First-principles data

* initially unpassivated silicon (111), 2×2 adatom model with rest atoms, after adsorbing 5.2 bromine atoms per nm², periodic surface cell, 1.53 nm² in area: r2SCAN+rVV10 (remark: a rebuilt layer, which a real surface needn't reach; this method missed its lab check on level shifts) vacuum potential energy step change from the unmodified surface, relative to the deep-slab potential 0.46 eV
* initially bare Ge(100), with buckled dimers (p(2×2)), after adsorbing 6.3 S per nm², 1.28 nm² cell: r2SCAN+rVV10 (remark: a rebuilt layer, which a real surface needn't reach; this method missed its lab check on level shifts) vacuum potential energy step change from the unmodified surface, relative to the deep-slab potential 0.79 eV
* previously adsorbate-free (110) face of GaAs loaded with 0.7 HCl per square nanometer, periodic surface cell, 1.35 nm² in area: RPBE//r2SCAN+rVV10 (remark: r2SCAN+rVV10 missed its lab check on level shifts) vacuum potential energy step change from the unmodified surface, relative to the deep-slab potential 0.25 eV
* β-Si3N4(0001) surface bearing 6.0 OH and 6.0 NH per nm², with 2.7 HF per nm² adsorbed, periodic surface cell, 1.50 nm² in area: RPBE//r2SCAN+rVV10 (remark: a rebuilt layer, which a real surface needn't reach; the starting surface has a lower form) vacuum potential energy step change from the unmodified surface, relative to the deep-slab potential -1.12 eV
* hydroxylated monoclinic ZrO2 (001) surface with 7.5 bridging OH/nm², after uptake of 0.9 HF/nm², periodic surface cell, 1.07 nm² in area: HSE06//r2SCAN+rVV10 vacuum potential energy step change from the unmodified surface, relative to the deep-slab potential 0.06 eV